tetragonal strontium titanium tin oxide (Sr2TiSnO6) (space group P4mm), +2.25% biaxial strain in (001), no Poisson relaxation by DFT-PBE → direction-averaged hole mass m_h (harmonic mean) 1.140 m_0
triclinic ordered YGaAl0.5In0.5N3 (space group P1), uniaxially strained by +1.5% along [001] by DFT (LDA) → direction-averaged hole mass m_h (harmonic mean) 1.574 m_0, ΔE vs. the undeformed cell 1.234 meV/atom, uniaxial stress σ (positive in tension) 2.059 GPa
orthorhombic silver copper oxide (AgCuO) (space group Cmcm), under biaxial strain of +3% in the (100) plane by PBE+D3(BJ) → direction-averaged hole mass m_h (harmonic mean) 0.882 m_0
tetragonal titanium tungsten oxide (TiWO5) (space group I4mm) by DFT-PBEsol (remark: doubtful) → direction-averaged hole mass m_h (harmonic mean) 1.440 m_0
rhombohedral rubidium bismuth oxide (RbBiO2) (space group R-3m) by WC → direction-averaged hole mass m_h (harmonic mean) 1.621 m_0
tetragonal lead cadmium oxide (PbCdO2) (space group P4mm) by rev-vdW-DF2 (remark: doubtful) → direction-averaged hole mass m_h (harmonic mean) 0.686 m_0
orthorhombic ordered Sn0.5Ge0.5C7 (space group Amm2) by GFN1-xTB (tight binding) → direction-averaged hole mass m_h (harmonic mean) 0.581 m_0, shear modulus (VRH average) 249.2 GPa, Young's modulus E in the Hill approximation 611.6 GPa, Poisson's ratio (Hill) 0.227, polycrystalline longitudinal sound velocity 11.65 km s⁻¹
Mg2Zn2S3Se (space group P3m1) by DFT-r2SCAN → direction-averaged hole mass m_h (harmonic mean) 0.638 m_0
monoclinic indium aluminum nitride (InAl5N6) (space group Cm), uniaxially strained by -1% along [100] by DFT-PBEsol (remark: doubtful) → direction-averaged hole mass m_h (harmonic mean) 0.906 m_0
tetragonal ordered Ge2.5Sn0.5N4 (space group I-4) by revTPSS (remark: doubtful) → direction-averaged hole mass m_h (harmonic mean) 1.614 m_0
trigonal ordered AlTe0.25Se0.5S0.25 (space group P3m1) by PBE+D3(BJ) → direction-averaged hole mass m_h (harmonic mean) 0.312 m_0, shear modulus (VRH average) 18.25 GPa, Young's modulus E in the Hill approximation 45.51 GPa, c11 90.18 GPa, c12 24.10 GPa
monoclinic BiPTa2O4Te4 (space group Cm) by PW91 (remark: doubtful: the gap is so narrow that the bands may be inverted) → direction-averaged hole mass m_h (harmonic mean) 0.247 m_0
cubic potassium yttrium hafnium oxide (KYHf2O6) (space group Fm-3m) by DFT-r2SCAN (remark: doubtful) → direction-averaged hole mass m_h (harmonic mean) 1.285 m_0
1T-hafnium(IV) sulfide (space group P-3m1), uniaxially strained by +2% along [1-100] by GLLB-SC → direction-averaged hole mass m_h (harmonic mean) 0.742 m_0
Sn3GeSi2N8 (space group Pm) by optB88-vdW (remark: doubtful) → direction-averaged hole mass m_h (harmonic mean) 1.613 m_0
cubic Li8S3O (space group Pm-3m), under biaxial strain of +2.25% in the (001) plane by DFT-r2SCAN (remark: doubtful) → direction-averaged hole mass m_h (harmonic mean) 0.826 m_0
trigonal lanthanum yttrium oxide (La5YO9) (space group P3m1), shear strain of +2.25% between the [0001] and [1-100] directions by DFT-PBE (remark: doubtful) → direction-averaged hole mass m_h (harmonic mean) 4.325 m_0
orthorhombic InB3N3As (space group Pmm2) by PBE+D3(BJ) (remark: doubtful) → direction-averaged hole mass m_h (harmonic mean) 0.503 m_0
monoclinic HgSiO3 (space group C2/m) by mBJ → direction-averaged hole mass m_h (harmonic mean) 2.223 m_0
CaAl2ZrO6 (space group P4/mmm), on the lattice of SrAl2ZrO6 by SCAN → direction-averaged hole mass m_h (harmonic mean) 0.806 m_0
tetragonal yttrium orthoniobate (space group P-4m2) by DFT-PBE → direction-averaged hole mass m_h (harmonic mean) 1.459 m_0
ilmenite sodium metabismuthate (space group R-3) by DFT-PBE (remark: doubtful) → direction-averaged hole mass m_h (harmonic mean) 6.012 m_0
α-sodium azide by rev-vdW-DF2 → direction-averaged hole mass m_h (harmonic mean) 2.318 m_0
trigonal ordered CdS0.5Se0.5 (space group P3m1), under biaxial strain of +0.75% in the (11-20) plane by DFT-PBEsol → direction-averaged hole mass m_h (harmonic mean) 0.251 m_0, ΔE vs. the undeformed cell 0.604 meV/atom, average in-plane normal stress (+ tensile, − compressive) 0.579 GPa